Calculations on HfNb3N4 (Imm2) (under biaxial strain of +3% in the (100) plane) with r²SCAN yield a maximum first-shell bond length around hafnium of 2.297 angstrom and a strain perpendicular to the (100) plane of -1.697 %.

Calculations on GeMo2SnTe6 (R3) (-1% biaxial strain in the (0001) plane) with LDA yield a calculated electronic band gap of 0.00 eV.